VIr6Rh (P4/mmm, tetragonal), tantalum-on-vanadium substitution (Ta_V), 1 out of 4 by DFT-PBEsol => average DOS within approximately ±0.4 eV of the Fermi level 0.921 states/eV per atom
Ru4FeIr4(100) surface (I4/mmm, tetragonal), d_slab = 8.0 Å by DFT-PBEsol => magnetic moment 0.3 μB/atom
KHI2(100) surface (I4/mcm, tetragonal), d_slab = 11.8 Å by DFT-r2SCAN => E_vac − E_CBM 1.9 eV
silicon monotelluride (Cmc21, orthorhombic) by r2SCAN+D3(BJ) => cell parameter a 3.834 Å, lattice parameter b 14.73 Å, lattice parameter c 4.060 Å
MgZn2SSe2(100) surface (I-4m2, tetragonal), d_slab = 7.9 Å by r2SCAN-L (remark: doubtful: it includes the strain energy of another functional's geometry) => surface energy γ 0.4 J/m²
Pt2PdNi6(100) surface (P42/mnm, tetragonal), d_slab = 11.5 Å by DFT-r2SCAN => surface energy γ 2.3 J/m²
HfZrRu2Co8 (P-4m2, tetragonal) by DFT-PBEsol => average DOS within approximately ±0.4 eV of the Fermi level 1.292 states/eV per atom, spin polarisation near the Fermi level -46.12 %, maximum site-projected spin moment 1.438 μB, energy of mixing ΔE_mix (reference states: ZrRuCo4 and HfRuCo4, both in space group F-43m) -0.065 meV/atom
In5GaP3As3 (Cm), neutral As vacancy (site 2 of 3), 36-atom cell by DFT-PBEsol (remark: doubtful) => total magnetic moment per cell 0.211 μB, maximum site-projected spin moment 0.018 μB
Sc3Hf4Zr4 (P-1, triclinic), neutral hafnium vacancy defect (VHf) (next to 6 Hf, 1 Sc and 5 Zr), cell size N_atoms = 44 by DFT-r2SCAN => average outward movement of the atoms coordinating the defect site 0.053 Å, largest displacement of a host atom 0.105 Å
Sr6PtBi2 (P-62m, hexagonal), neutral platinum on the bismuth site (PtBi), cell size N_atoms = 27 by DFT-PBEsol => average DOS within approximately ±0.4 eV of the Fermi level 0.614 states/eV per atom
Pd3Au4Cu(010) surface (C2/m, monoclinic), d_slab = 6.0 Å by DFT-PBEsol => surface energy γ 1.6 J/m²
TaMo3Se6Te2 (P1, triclinic), neutral selenium vacancy defect (VSe) (site 5 of 6), 24-atom host supercell, chemical potentials taken from the elemental phases by DFT (LDA) (remark: doubtful: it includes the strain energy of another functional's geometry) => E_form 3.2 eV
Ta2Mo3S10, neutral sulfur vacancy defect (VS) (site 1 of 5) in a sheet, cell size N_atoms = 30 by r2SCAN+D3(BJ)-ATM => work function Φ 5.8 eV
CsCl-type RhIn, silicon-on-indium substitution (SiIn), dopant: Si, 3.7% by HISS => average DOS within approximately ±0.4 eV of the Fermi level 0.406 states/eV per atom
VCrIrSi (F-43m), (110) surface, 8.2 Å film by PBEsol+DMFT => largest long-lived d-shell local moment in the paramagnetic state 2.705 μB, highest instantaneous on-site magnetic moment of the d electrons 3.191 μB
triclinic La2W2O9, bismuth-on-tungsten substitution (BiW) (5-fold site), 1 out of 4 by DFT-r2SCAN => total magnetic moment per cell 1 μB, maximum site-projected spin moment 0.527 μB